Simulation summary

## gas-phase abstraction from Cu(dmap)2 by atomic H to form Cu(CH3N(CH2)CH2CH(CH3)O)(dmap) and H2, dmap: 1-dimethylamino-2-propoxide
ωB97M-V//ωB97X-D3(BJ) results
remark: this method missed its lab check on activation energies; spin-contaminated
enthalpy of activation at 298 K (singlet pathway, from separated reactants): 32.7 kJ/mol